Calculated properties

HSE06 ΔSCF on r2SCAN+rVV10 geometries run on (101)-oriented α-cristobalite SiO2 with surface concentrations of 2.4 × 10¹⁴ OSi(CH3)3/cm² and 2.4 × 10¹⁴ OH/cm², C atom (in a molecule with no bond to the surface; bonded to 3 H and O; one of 3 alike) of intact adsorbed Si(nPr)(OMe)3, areal coverage of 0.61 per square nanometer (remark: its lab check passed, but had no case like this; one of several forms of this termination) finished: binding energy E_b of the carbon 1s level with respect to the vacuum level of the surface without adsorbates (calibrated to one measured line) = 291.25 eV